NiSi(010) slab with one Ag atom substituted at the Ni site 0.1 Å below its Ni/Si-terminated surface, b < a < c setting by r2SCAN+rVV10 on rescaled rev-vdW-DF2 geometries (remark: the same calculation in rev-vdW-DF2 missed its lab check on pure metals) -> energy to replace one nickel atom with silver, using solid silver and ferromagnetic solid nickel as reservoirs 0.76 eV, energy of segregation from the corresponding site 5.0 Å deep to this site (negative if favorable) -1.75 eV
Cu in place of one Ti atom in the top plane of the Ti(0001) surface by RPBE on rescaled rev-vdW-DF2 geometries (remark: the same calculation in rev-vdW-DF2 missed its lab check on pure metals; magnetic, but relaxed without spin) -> E_f(Cu_Ti) with respect to solid Cu and Ti -0.44 eV, energy of segregation from the corresponding site 4.5 Å deep to this site (negative if favorable) -0.53 eV
H substituting for one N atom 0.8 Å below the N-terminated (10-11) surface of TaN in the ε phase, H at the side of the vacancy, vacancy formation included by r2SCAN+rVV10 on rescaled rev-vdW-DF2 geometries (remark: the same calculation in rev-vdW-DF2 missed its lab check on pure metals) -> substitution energy (H taken from gaseous ½ H2, N returned to gaseous NH3 minus 3/2 H2) 1.27 eV, energy of segregation from the corresponding site 4.8 Å deep to this site (negative if favorable) -1.84 eV
Rh_Si defect 2.3 Å beneath the Mo/Si-terminated tetragonal MoSi2(110) surface by r2SCAN+rVV10 on rescaled rev-vdW-DF2 geometries (remark: the same calculation in rev-vdW-DF2 missed its lab check on pure metals) -> E_f(Rh_Si) with respect to solid Rh and Si 2.29 eV, energy of segregation from the corresponding site 4.5 Å deep to this site (negative if favorable) -0.49 eV
Be substituted at the Ru position in non-crystalline Ru50Ta50, arithmetic mean over sites by r2SCAN (remark: not checked against measurements; a learned potential made the glass; only 2 sites gave a value) -> energy of substitution with Be and Ru chemical potentials taken from the bulk elements -0.12 eV
Rh in place of one Ru atom 4.2 Å below the Al/Ru-terminated RuAl(110) surface by BEEF-vdW on rescaled rev-vdW-DF2 geometries (remark: the same calculation in rev-vdW-DF2 missed its lab check on pure metals) -> E_f(Rh_Ru) with respect to solid Rh and Ru -0.95 eV
substitutional H at the Si site 1.9 Å below the Co/Si-terminated CoSi2(110) surface by RPBE on rescaled rev-vdW-DF2 geometries (remark: the same calculation in rev-vdW-DF2 missed its lab check on pure metals) -> substitutional energy of H in place of Si (H from ½ H2 gas, Si to bulk Si) 1.73 eV, energy of segregation from the corresponding site 3.8 Å deep to this site (negative if favorable) -0.27 eV
substitutional As at the Zr site 4.6 Å below the Si-terminated ZrSi2(021) surface, cell axes ordered c < a < b by r2SCAN+rVV10 on rescaled rev-vdW-DF2 geometries (remark: the same calculation in rev-vdW-DF2 missed its lab check on pure metals; metastable, as a structure with a displaced host atom lies lower) -> ΔE_sub (As from AsH3(g) − 3/2 H2(g), Zr to Zr(s)) 3.97 eV
substitutional Pd at the Ti site 0.8 Å below the Si/Ti-terminated TiSi(210) surface, setting with a > c > b by RPBE on rescaled rev-vdW-DF2 geometries (remark: the same calculation in rev-vdW-DF2 missed its lab check on pure metals) -> E_f(Pd_Ti) with respect to solid Pd and Ti 0.77 eV, energy of segregation from the corresponding site 5.1 Å deep to this site (negative if favorable) -0.88 eV
Pd_Rh in Rh(100) (site depth 3.7 Å) by rev-vdW-DF2 (remark: this method missed its lab check on pure metals) -> E_f(Pd_Rh) with respect to solid Pd and Rh 0.27 eV
substitutional Sb on one Sc site 2.6 Å below the Sc-terminated ScSi(010) surface, cell axes ordered c < a < b by RPBE on rescaled rev-vdW-DF2 geometries (remark: the same calculation in rev-vdW-DF2 missed its lab check on pure metals) -> ΔE_sub (Sb from SbH3(g) − 3/2 H2(g), Sc to Sc(s)) 1.93 eV, energy of segregation from the corresponding site 4.8 Å deep to this site (negative if favorable) -0.23 eV
single H_Si substitutional defect in the first atomic layer of CsCl-type RuSi(110) with mixed Ru/Si termination, H at the side of the vacancy, vacancy formation included by RPBE on rescaled rev-vdW-DF2 geometries (remark: the same calculation in rev-vdW-DF2 missed its lab check on pure metals) -> substitutional energy of H in place of Si (H from ½ H2 gas, Si to bulk Si) 1.59 eV, energy of segregation from the corresponding site 4.2 Å deep to this site (negative if favorable) -0.21 eV
C49-TiSi2(021), Si-terminated, with one Si at 0.3 Å depth replaced by Ta, axes a < c < b by r2SCAN+rVV10 on rescaled rev-vdW-DF2 geometries (remark: the same calculation in rev-vdW-DF2 missed its lab check on pure metals; the real surface would probably be partly covered by its own adatoms) -> E_f(Ta_Si) with respect to solid Ta and Si 2.02 eV, energy of segregation from the corresponding site 5.1 Å deep to this site (negative if favorable) -0.32 eV
Co substituting for one Ru atom in the first layer of the Ru(10-11) surface by RPBE on rescaled rev-vdW-DF2 geometries (remark: the same calculation in rev-vdW-DF2 missed its lab check on pure metals) -> substitution energy E_sub (Co from FM bulk Co, Ru to bulk Ru) 0.03 eV
Pt on Ni's site in amorphous Ni55W45, mean over sites by PBEsol on r2SCAN geometries (remark: not checked against measurements; a learned potential made the glass) -> energy of substitution with Pt and Ni chemical potentials taken from the bulk elements -0.10 eV
Ag_Mo in Mo(100) (site depth 4.6 Å) by BEEF-vdW on rescaled rev-vdW-DF2 geometries (remark: the same calculation in rev-vdW-DF2 missed its lab check on pure metals) -> E_f(Ag_Mo) with respect to solid Ag and Mo 2.17 eV